Na2Li2OSe (R3m), at 6 GPa
functional: PBEsol
unit-cell parameter a: 4.034 Å
lattice parameter c: 18.60 Å
volumetric mass density: 2.943 g/cc
mean nearest-neighbour (NN) spacing: 2.216 Å
shortest Se–neighbor distance in the first coordination shell: 2.550 Å
distance from Se to its farthest first-shell neighbor: 2.658 Å

OSn6 (P-31c)
functional: PBEsol
average volume per atom: 23.1 Å^3/atom